Computed values

HSE06 predicts that ScAgSe2 in P-3m1 (+0.75% (10-10) biaxial strain) (remark: doubtful) has a mean electron effective mass of 0.59 m_e. r²SCAN+rVV10 gives ZnMn2TiO6 in R3 (-1.5% (0001) biaxial strain) (remark: doubtful) a mean electron effective mass of 2.03 m_e. r²SCAN gives PbPtO4 in I4_1md (remark: doubtful) a mean electron effective mass of 0.34 m_e. WC predicts that ordered Mg0.375Cd0.25Zn0.375O in Cm (at 3 gigapascals) has a mean electron effective mass of 0.21 m_e. HSE06 gives Na2GaH5 in P4/mmm a mean electron effective mass of 0.38 m_e. PBEsol gives TiRhCoGe in R3m (-0.8% (0001) biaxial strain) (remark: doubtful: the gap is so narrow that the bands may be inverted) a mean electron effective mass of 0.61 m_e. r²SCAN+D3(BJ) gives Sc2BiSbSe6 in Cm a mean electron effective mass of 0.64 m_e. PBEsol gives ZrSiC2 in P3m1 a mean electron effective mass of 0.29 m_e. HSE06+D3 gives C16H12Se2 in P2_1 (remark: doubtful) a mean electron effective mass of 9.21 m_e. r²SCAN predicts that Ba2CdS3 in Pnma has a mean electron effective mass of 0.68 m_e. rVV10 predicts that C20H20S2 in P-1 (remark: doubtful) has a mean electron effective mass of 2.48 m_e. r²SCAN predicts that CdTiSeO6 in P-31c has a mean electron effective mass of 0.59 m_e. PBEsol gives ordered Sr0.5Ca0.5O in R-3m a mean electron effective mass of 0.52 m_e. HSE06 predicts that Cs2CdSi in Cmcm (constrained to the Cs2ZnSi lattice) (remark: doubtful) has a mean electron effective mass of 0.36 m_e. PBEsol gives perovskite KZnF3 (-1.2% (110) biaxial strain) a mean electron effective mass of 0.44 m_e. GFN1-xTB (tight binding) predicts that ZrSi3C4 in Amm2 has a mean electron effective mass of 1.75 m_e. PBEsol gives Ta3V3N10 in Amm2 (-0.5% (001) biaxial strain) a mean electron effective mass of 0.46 m_e. PBEsol gives Ag3POS3 in Cm a mean electron effective mass of 0.26 m_e. PBEsol gives SrCu2O2 in I4_1/amd (+1.5% (100) biaxial strain) a mean electron effective mass of 0.29 m_e. PBEsol predicts that In2NbVO8 in P2 (constrained to the In2TaNbO8 lattice) has a mean electron effective mass of 2.14 m_e. vdW-DF2 gives Li2MoS4 in I-42m a mean electron effective mass of 0.83 m_e. HSE06+D3 predicts that SeS in P1 (at 6 gigapascals) has a mean electron effective mass of 0.77 m_e. LDA predicts that BaAgNaSe2 in Cmme has a mean electron effective mass of 0.14 m_e. LDA gives C18H10Br2O2S2 in P21/c a mean electron effective mass of 1.34 m_e.